Simulation summary

crystal, case, method, remark, "E_th (thermochemical, 0 K) [eV]"
gas-phase ion-pair formation e⁻ + SiI(OMe)3 → SiI(OMe)2⁻ + OCH3⁺ (rearranged) + e⁻, -, PBE0-D3(BJ)//ωB97X-D3(BJ), not checked against measurements, 9.93
dissociative electron capture by Sn(O2CH)2 in the gas phase giving Sn(O2CH) + O2CH⁻, -, ωB97M-V//ωB97X-D3(BJ), not checked against measurements, 0.81
gas-phase dissociative ionization e⁻ + HfCl2(NEtMe) → HfCl(NEtMe)⁺ (rearranged) + Cl + 2 e⁻, -, r²SCAN-D4//ωB97X-D3(BJ), not checked against measurements, 11.37
gas-phase dissociative ionization e⁻ + C5F12 → n-C3F7⁺ + C2F5 + 2 e⁻, parent molecule: perfluoropentane, B2GP-PLYP-D3(BJ)//ωB97X-D3(BJ), this method's mean absolute error is over its lab check's limit, 12.71
gas-phase dissociative electron attachment e⁻ + Ru(MeCp)2 → Ru(MeCp)⁻ + MeCp, -, B2GP-PLYP-D3(BJ)//ωB97X-D3(BJ), not checked against measurements; a ground state's spin is unsure, 5.80
dissociative electron attachment to gas-phase RuCl2(CO) yielding RuCl(CO)⁻ + Cl, -, PBE0-D3(BJ)//ωB97X-D3(BJ), not checked against measurements, 0.98
gas-phase dissociative ionization e⁻ + Co(allyl)(CO)3 → Co(allyl)(CO)2 + CO⁺ + 2 e⁻, -, PBE0-D3(BJ)//ωB97X-D3(BJ), not checked against measurements, 15.03
the gas-phase dissociative ionization e⁻ + Si(GeH3)Cl3 → SiCl3⁺ + GeH3 + 2 e⁻, -, r²SCAN-D4//ωB97X-D3(BJ), not checked against measurements, 10.92
the gas-phase dissociative electron attachment e⁻ + SiF2I2 → SiFI2 + F⁻, -, B2GP-PLYP-D3(BJ)//ωB97X-D3(BJ), not checked against measurements, 3.01
loss of O⁻ from GaOBr on gas-phase electron attachment to leave neutral GaBr, -, CCSD(T)//ωB97X-D3(BJ), not checked against measurements, 1.82
gas-phase dissociative electron attachment e⁻ + Ir(acac)(CO)2 → Ir(CO)2⁻ + acac, acac: acetylacetonato, B2GP-PLYP-D3(BJ)//ωB97X-D3(BJ), not checked against measurements, 2.41
the gas-phase dissociative ionization e⁻ + Hf(NMe2)4 → Hf(NMe2)3⁺ + NMe2 + 2 e⁻, -, B2GP-PLYP-D3(BJ)//ωB97X-D3(BJ), not checked against measurements, 9.36
gas-phase ion-pair formation e⁻ + Ru(dmbd)(CO)3 → Ru(CO)3⁻ + dmbd⁺ + e⁻, "dmbd: 2,3-dimethylbutadiene", B2GP-PLYP-D3(BJ)//ωB97X-D3(BJ), not checked against measurements, 9.52
dissociative electron attachment to gas-phase MoHF2 yielding MoHF⁻ + F, -, r²SCAN-D4//ωB97X-D3(BJ), not checked against measurements, 4.14
the gas-phase ion-pair formation e⁻ + SnClI3 → SnClI2⁺ + I⁻ + e⁻, -, B2GP-PLYP-D3(BJ)//ωB97X-D3(BJ), not checked against measurements, 7.35
gas-phase dissociative electron attachment e⁻ + Cu(NHMe) → Cu⁻ + NHMe, -, PBE0-D3(BJ)//ωB97X-D3(BJ), not checked against measurements, 0.89
ionizing collision of an electron with a free OsO molecule yielding Os + O⁺ + 2e, -, ωB97M-V//ωB97X-D3(BJ), not checked against measurements; a ground state's spin is unsure; spin-contaminated; lacks the spin-orbit correction, 18.52
the gas-phase dissociative electron attachment e⁻ + SiClBr3 → SiClBr2⁻ + Br, -, CCSD(T)//ωB97X-D3(BJ), not checked against measurements, 0.73
gas-phase dissociative ionization e⁻ + SiH3(NEt2) → SiH2(NEt2) + H⁺ + 2 e⁻, -, r²SCAN-D4//ωB97X-D3(BJ), not checked against measurements, 17.16
loss of H⁻ from AsO2H on gas-phase electron attachment to leave neutral AsO2, -, CCSD(T)//ωB97X-D3(BJ), not checked against measurements, 1.82
"electron-induced breakup of a free Nb(OH) molecule into atomic niobium, the OH⁺ cation and 2 outgoing electrons", -, ωB97M-V//ωB97X-D3(BJ), not checked against measurements, 17.68
gas-phase dissociative ionization e⁻ + HfEt → Hf + C2H5⁺ + 2 e⁻, -, r²SCAN-D4//ωB97X-D3(BJ), not checked against measurements; an atom's spin-orbit lowering may be too small, 10.90
gas-phase dissociative ionization e⁻ + AlH(OtBu) → Al(OtBu) + H⁺ + 2 e⁻, -, PBE0-D3(BJ)//ωB97X-D3(BJ), not checked against measurements, 15.11
gas-phase dissociative ionization e⁻ + SeCl(SMe) → SeCl⁺ + SMe + 2 e⁻, -, ωB97M-V//ωB97X-D3(BJ), not checked against measurements, 11.72
the gas-phase dissociative electron attachment e⁻ + MoO2Cl(OH) → MoO2(OH)⁻ + Cl, -, r²SCAN-D4//ωB97X-D3(BJ), not checked against measurements, 2.78
gas-phase dissociative electron attachment e⁻ + SiF(NMe2) → SiF⁻ + NMe2, -, PBE0-D3(BJ)//ωB97X-D3(BJ), not checked against measurements, 3.08
gas-phase dissociative ionization e⁻ + dmbd → CH3C(CH2)C(CH2)2⁺ + H + 2 e⁻, "parent molecule: 2,3-dimethyl-1,3-butadiene", B2GP-PLYP-D3(BJ)//ωB97X-D3(BJ), this method's mean absolute error is over its lab check's limit, 11.45
gas-phase dissociative ionization e⁻ + TiMeCl → TiMe + Cl⁺ + 2 e⁻, -, PBE0-D3(BJ)//ωB97X-D3(BJ), not checked against measurements, 17.84
gas-phase EI fragmentation pathway SiH(NCO) + e⁻ → [SiH]⁺ + NCO + 2e⁻, -, B2GP-PLYP-D3(BJ)//ωB97X-D3(BJ), not checked against measurements, 12.65
OH⁺ + OH + 2e⁻ channel in electron ionization of gaseous H2O2, parent molecule: hydrogen peroxide, ωB97M-V//ωB97X-D3(BJ), -, 15.04
"gas-phase dissociative ionization e⁻ + 1,3-C4F6 → CF2CFCCF2⁺ + F + 2 e⁻", "parent molecule: hexafluoro-1,3-butadiene", ωB97M-V//ωB97X-D3(BJ), -, 12.92
gas-phase EI fragmentation pathway FeO(OH) + e⁻ → [FeO]⁺ + OH + 2e⁻, -, r²SCAN-D4//ωB97X-D3(BJ), not checked against measurements; a ground state's spin is unsure, 12.49